With harmonic transition-state theory on RPBE//rev-vdW-DF2, we obtain for CH₃C(C)CHCCH₃* dissociation to CH₃C(C)CHCCH₂* + H* at the (0001) surface of ruthenium a log10 kf(200 °C) in s⁻¹ of 10.0, a log10 kf(300 °C) in s⁻¹ of 10.5, a log10 kf(400 °C) in s⁻¹ of 10.9 and a base-10 logarithm of the per-site reverse rate constant in s⁻¹ at 300 °C and unit coverages of 7.9.

Calculations on H₂* → 2 H* on F-precovered Mo(321) (10.8 F/nm²) (surface cell area 1.11 nm²) with harmonic transition-state theory on RPBE//rev-vdW-DF2 yield a log10 kf(200 °C) in s⁻¹ of 4.4, a log10 kf(300 °C) in s⁻¹ of 5.4, a log10 kf(400 °C) in s⁻¹ of 6.1, a base-10 logarithm of the per-site reverse rate constant in s⁻¹ at 300 °C and unit coverages of 6.2 and a common logarithm of the reaction probability per surface collision from the gas phase at 300 °C, layer blocking not included of -7.3.